Task: estimate the r²SCAN with HSE06 band edges result for interstitial nitrogen (N_{i}) in Ba3NF3 (space group P21/m, #11) (chemical potentials set by the host's decomposition products).
Answer: midgap formation energy 0.35 eV

Q: What does r²SCAN with HSE06 band edges give for gallium on the neodymium site (Ga_{Nd}) in huntite-type NdGa3(BO3)4 (remark: further charges may be stable; 4f levels left out)?
A: The ε(0/2-) − E_v is 4.44 eV and the E_c − ε(0/2-) is 2.20 eV.

Task: estimate the hybrid DFT (HSE06) result for hydrogen in an interstitial position (H_{i}) in LiAg2PS4 (space group I-42m, #121).
Answer: ε(1+/1-) − E_v 1.39 eV and E_c − ε(1+/1-) 1.37 eV

Q: What does hybrid DFT (HSE06) give for a substitutional fluorine impurity at the oxygen site complexed with a substitutional magnesium impurity at the silicon site (F_{O}–Mg_{Si}) in alpha-quartz SiO2?
A: The binding energy of the complex for F_{O}^{1+} + Mg_{Si}^{1-} ⇌ (F_{O}-Mg_{Si})^{0} (positive = bound) is 3.06 eV and the binding energy of the complex for F_{O}^{1+} + Mg_{Si}^{2-} ⇌ (F_{O}-Mg_{Si})^{1-} (positive = bound) is 4.15 eV.

Q: What does r²SCAN with HSE06 band edges give for interstitial H in HfTi3O8 (space group P-1)?
A: The ε(1+/0) − E_v is 3.55 eV and the E_c − ε(1+/0) is 0.51 eV.

Task: estimate the DFT (r2SCAN) result for the (001) surface of Ba3Ru2O7 (space group I4/mmm) (ending in O over Ba).
Answer: magnetization integrated within the sphere around each topmost Ru atom 1.15 Bohr magnetons

Q: What does DFT (r2SCAN) give for FeCoGe4(111) surface (space group Cmmm, #65) (top layer 2 Ge, then FeCo)?
A: The outward shift δz of outer Ge atoms with respect to mid-slab is -0.25 Å.

Q: What does r²SCAN+rVV10 give for the (11-20) surface of In7S10 (space group R32) (ending in 2 S over 2 In, from the bulk band edges)?
A: The ionisation energy is 6.87 eV.